At the DFT-r2SCAN level, tetragonal Ga₃AlN₄ (I4̄2m, No. 121) (under biaxial strain of +2.4% in the (001) plane, other dimensions fixed) shows a mean distance to the nearest neighbour of 1.942 Å, a shortest distance from N to its first shell of neighbours of 1.917 Å and a longest distance from N to its first shell of neighbours of 1.987 Å.

At the MACE-MPA-0 (machine-learned potential) level, orthorhombic Sr₂Au₂AsPO₈ (Amm2, No. 38) shows a shear modulus (Hill average) of 30.44 GPa, a Young's modulus (Hill average) of 81.79 GPa, a highest zone-centre vibration of the computed cell of 903.5 cm⁻¹, a Poisson's ratio (Hill average) of 0.344, a longitudinal speed of sound in a polycrystal of 4.527 km/s and a transverse speed of sound in a polycrystal of 2.210 km/s.

At the r2SCAN+D3(BJ) level, triclinic Nb₂TiSnS₈ (P1̄, No. 2) shows a density of states within about 0.4 eV of the Fermi level of 0.422 states/eV per atom and a highest zone-centre vibration of the computed cell of 344.1 cm⁻¹.

At the PET-OMAD-S (machine-learned potential) level, tetragonal Ba₄Zn (I4/mmm, No. 139) shows a bulk modulus of 10 GPa.